Simulation summary

InLa5 [P-62m] / r2SCAN / volume-normalised absorption cross-section of a small spherical particle in water over 400–700 nm 13 μm²/μm³ / volume-normalised absorption cross-section of a small spherical particle in water over 700–1350 nm 3.3 μm²/μm³
Pd2Sc2Ge3 [Cmcm] / r2SCAN / volume-normalised absorption cross-section of a small spherical particle in water over 400–700 nm 13 μm²/μm³ / volume-normalised absorption cross-section of a small spherical particle in water over 700–1350 nm 5.0 μm²/μm³
PdCrHf2 [P4/mmm] / r2SCAN / volume-normalised absorption cross-section of a small spherical particle in water over 400–700 nm 15 μm²/μm³ / volume-normalised absorption cross-section of a small spherical particle in water over 700–1350 nm 5.5 μm²/μm³
SnGa2AgBa [Imm2] / r2SCAN / volume-normalised absorption cross-section of a small spherical particle in water over 400–700 nm 15 μm²/μm³ / volume-normalised absorption cross-section of a small spherical particle in water over 700–1350 nm 5.9 μm²/μm³
DyMo6Se8 [R-3] / r2SCAN / volume-normalised absorption cross-section of a small spherical particle in water over 400–700 nm 6.9 μm²/μm³ / volume-normalised absorption cross-section of a small spherical particle in water over 700–1350 nm 1.4 μm²/μm³
Sr2Au4GaGe3 [P-4m2] / r2SCAN / volume-normalised absorption cross-section of a small spherical particle in water over 400–700 nm 23 μm²/μm³ / volume-normalised absorption cross-section of a small spherical particle in water over 700–1350 nm 6.1 μm²/μm³
Pt13La3B2 [P6/mmm] / r2SCAN / volume-normalised absorption cross-section of a small spherical particle in water over 400–700 nm 14 μm²/μm³ / volume-normalised absorption cross-section of a small spherical particle in water over 700–1350 nm 3.5 μm²/μm³
GaPd2Mg6 [Immm] / r2SCAN / volume-normalised absorption cross-section of a small spherical particle in water over 400–700 nm 16 μm²/μm³ / volume-normalised absorption cross-section of a small spherical particle in water over 700–1350 nm 2.5 μm²/μm³
SnNb4C2Sb [P-6m2] / r2SCAN / volume-normalised absorption cross-section of a small spherical particle in water over 400–700 nm 15 μm²/μm³ / volume-normalised absorption cross-section of a small spherical particle in water over 700–1350 nm 4.6 μm²/μm³
ZrPTe [P4/nmm] / r2SCAN+rVV10 / volume-normalised absorption cross-section of a small spherical particle in water over 400–700 nm 8.6 μm²/μm³ / volume-normalised absorption cross-section of a small spherical particle in water over 700–1350 nm 8.1 μm²/μm³
Au2Sb3 [R-3m] / r2SCAN+rVV10 / volume-normalised absorption cross-section of a small spherical particle in water over 400–700 nm 6.1 μm²/μm³ / volume-normalised absorption cross-section of a small spherical particle in water over 700–1350 nm 1.7 μm²/μm³
GaAgLa2 [P4/mmm] / r2SCAN / volume-normalised absorption cross-section of a small spherical particle in water over 400–700 nm 20 μm²/μm³ / volume-normalised absorption cross-section of a small spherical particle in water over 700–1350 nm 4.5 μm²/μm³
Pt6MnHf [P4/mmm] / r2SCAN / volume-normalised absorption cross-section of a small spherical particle in water over 400–700 nm 8.6 μm²/μm³ / volume-normalised absorption cross-section of a small spherical particle in water over 700–1350 nm 4.3 μm²/μm³
LaCoZnGa2 [P4/mmm] / r2SCAN / volume-normalised absorption cross-section of a small spherical particle in water over 400–700 nm 11 μm²/μm³ / volume-normalised absorption cross-section of a small spherical particle in water over 700–1350 nm 4.5 μm²/μm³
Sc2Pd2Ag [P4/mbm] / r2SCAN / volume-normalised absorption cross-section of a small spherical particle in water over 400–700 nm 22 μm²/μm³ / volume-normalised absorption cross-section of a small spherical particle in water over 700–1350 nm 6.6 μm²/μm³
Al2PdCo [P4/mmm] / r2SCAN / volume-normalised absorption cross-section of a small spherical particle in water over 400–700 nm 20 μm²/μm³ / volume-normalised absorption cross-section of a small spherical particle in water over 700–1350 nm 9.9 μm²/μm³
Sr3Cu2In9 [Immm] / r2SCAN / volume-normalised absorption cross-section of a small spherical particle in water over 400–700 nm 13 μm²/μm³ / volume-normalised absorption cross-section of a small spherical particle in water over 700–1350 nm 4.5 μm²/μm³
BiPd4Ba2Sb3 [P-4m2] / r2SCAN+rVV10 / volume-normalised absorption cross-section of a small spherical particle in water over 400–700 nm 27 μm²/μm³ / volume-normalised absorption cross-section of a small spherical particle in water over 700–1350 nm 7.2 μm²/μm³
WMoTeSe2S [P3m1] / r2SCAN+rVV10 / volume-normalised absorption cross-section of a small spherical particle in water over 400–700 nm 5.9 μm²/μm³ / volume-normalised absorption cross-section of a small spherical particle in water over 700–1350 nm 0.71 μm²/μm³
SnTiS4 [C2/m] / r2SCAN+rVV10 / volume-normalised absorption cross-section of a small spherical particle in water over 400–700 nm 11 μm²/μm³ / volume-normalised absorption cross-section of a small spherical particle in water over 700–1350 nm 2.8 μm²/μm³
ZnCo4Fe3 [P4/mmm] / r2SCAN / volume-normalised absorption cross-section of a small spherical particle in water over 400–700 nm 12 μm²/μm³ / volume-normalised absorption cross-section of a small spherical particle in water over 700–1350 nm 5.1 μm²/μm³
La7SiBi2N2 [I4/mmm] / r2SCAN+rVV10 / volume-normalised absorption cross-section of a small spherical particle in water over 400–700 nm 14 μm²/μm³ / volume-normalised absorption cross-section of a small spherical particle in water over 700–1350 nm 11 μm²/μm³
YLa2CaTe4 [P2/m] / r2SCAN+rVV10 / volume-normalised absorption cross-section of a small spherical particle in water over 400–700 nm 13 μm²/μm³ / volume-normalised absorption cross-section of a small spherical particle in water over 700–1350 nm 25 μm²/μm³
FeVHf [Imma] / r2SCAN / volume-normalised absorption cross-section of a small spherical particle in water over 400–700 nm 12 μm²/μm³ / volume-normalised absorption cross-section of a small spherical particle in water over 700–1350 nm 3.4 μm²/μm³
Al2Ag2Cu3 [C2/m] / r2SCAN / volume-normalised absorption cross-section of a small spherical particle in water over 400–700 nm 22 μm²/μm³ / volume-normalised absorption cross-section of a small spherical particle in water over 700–1350 nm 3.0 μm²/μm³
Ir2RhMg3Y3 [P-62m] / r2SCAN / volume-normalised absorption cross-section of a small spherical particle in water over 400–700 nm 15 μm²/μm³ / volume-normalised absorption cross-section of a small spherical particle in water over 700–1350 nm 4.3 μm²/μm³
In2AuCa8 [C2/m] / r2SCAN / volume-normalised absorption cross-section of a small spherical particle in water over 400–700 nm 34 μm²/μm³ / volume-normalised absorption cross-section of a small spherical particle in water over 700–1350 nm 6.1 μm²/μm³
AlAu6Ba2Ge [Immm] / r2SCAN / volume-normalised absorption cross-section of a small spherical particle in water over 400–700 nm 25 μm²/μm³ / volume-normalised absorption cross-section of a small spherical particle in water over 700–1350 nm 7.8 μm²/μm³
GaZr2Sc [P4/mmm] / r2SCAN / volume-normalised absorption cross-section of a small spherical particle in water over 400–700 nm 17 μm²/μm³ / volume-normalised absorption cross-section of a small spherical particle in water over 700–1350 nm 4.0 μm²/μm³
Cu8Pd3Ca [P3m1] / r2SCAN / volume-normalised absorption cross-section of a small spherical particle in water over 400–700 nm 18 μm²/μm³ / volume-normalised absorption cross-section of a small spherical particle in water over 700–1350 nm 5.6 μm²/μm³
LaGeSi [Imma] / r2SCAN / volume-normalised absorption cross-section of a small spherical particle in water over 400–700 nm 17 μm²/μm³ / volume-normalised absorption cross-section of a small spherical particle in water over 700–1350 nm 5.0 μm²/μm³
Rh2Mg3Ca [P6/mmm] / r2SCAN / volume-normalised absorption cross-section of a small spherical particle in water over 400–700 nm 23 μm²/μm³ / volume-normalised absorption cross-section of a small spherical particle in water over 700–1350 nm 6.7 μm²/μm³